{"formula": "Mn₃Co₄Al", "sg": "P4/mmm", "xc": "r2SCAN", "largest atomic moment [μB]": 2.98, "magnetisation [T]": 1.54, "size of the spin polarisation at Fermi level [%]": 93, "lead of parallel spins over the best other order [meV per magnetic atom]": 53}
{"formula": "MnRhAl₂", "sg": "I4/mmm", "xc": "r2SCAN", "volume [Å³/atom]": 13.7}
{"formula": "VRh₃", "sg": "Pm3̄m", "xc": "r2SCAN", "net magnetic moment [μB/atom]": 0.00}
{"formula": "Al2Ti7O15", "sg": "C2/m", "xc": "r2SCAN", "density [g/cm³]": 4.17, "energy above competing phases [meV/atom]": 5, "cohesive energy [eV/atom]": 6.70, "states at Fermi level [per eV per atom]": 0.28}
{"formula": "4H-SnS2", "sg": "P63mc", "case": "element: Sn", "xc": "r2SCAN+rVV10, harmonic", "root-mean-square displacement of Sn along one axis at 298 K by r2SCAN [Å]": 0.102}
{"formula": "Zn₃InGaO₆", "sg": "R3m", "xc": "r2SCAN, harmonic", "top of the phonon spectrum by r2SCAN [cm⁻¹]": 673, "lowest phonon among the waves that double the cell (negative if imaginary) by r2SCAN [cm⁻¹]": 30, "ratio of the lowest phonon gap's upper edge to its lower (1 if there is no gap) by r2SCAN": 1, "root-mean-square displacement of In along one axis at 0 K by r2SCAN [Å]": 0.033, "mean frequency of In's vibrations by r2SCAN [cm⁻¹]": 175, "mean force constant of In by r2SCAN [N/m]": 268}
{"formula": "Cd4OF6", "sg": "P42/nmc", "case": "(101) surface", "xc": "r2SCAN", "surface energy [J/m2]": 0.67}
{"formula": "Sc₃NiSi₃", "sg": "C2/m", "xc": "r2SCAN", "mean ε2 of the transitions between bands from 800 to 2500 nm": 31.7, "mean absorption of a small sphere in water from 700 to 1350 nm [μm² per μm³]": 7.1, "mean absorption of a small sphere in water from 400 to 700 nm [μm² per μm³]": 14.6}
{"formula": "Mg4Mo2O9", "sg": "C2/c", "xc": "HSE06", "theoretical band gap [eV]": 1.84}
{"formula": "ErAgW₂O₈", "sg": "C2/m", "xc": "HSE06", "remark": "4f levels left out", "theoretical least direct gap [eV]": 4.59, "theoretical band gap with spin-orbit coupling [eV]": 4.48}
{"formula": "RaSi₆N₈", "sg": "Imm2", "xc": "an optimally tuned hybrid (PBE-based)", "tuned share of exact exchange at short range [%]": 26.9, "spread of the Wannier function that it's tuned on [Å²]": 1.40}
{"formula": "TaV₂C", "sg": "Cmcm", "xc": "phonons alone in r2SCAN, at 300 K", "mean free path of electrons at 300 K in r2SCAN [nm]": 10.5}
{"formula": "LiMgGaF₆", "sg": "P4₂nm", "case": "(110) surface", "xc": "r2SCAN", "ionization energy [eV]": 8.81}
{"formula": "Li₃LaBi₂", "sg": "P3̄m1", "xc": "HSE06", "theoretical least direct gap [eV]": 1.07}
{"formula": "Fe₅CoGe₆", "sg": "P2/m", "xc": "r2SCAN", "formation energy [eV/atom]": 0.01}
{"formula": "wadeite-type Rb₂HfSi₃O₉", "xc": "HSE06", "theoretical band gap [eV]": 6.57}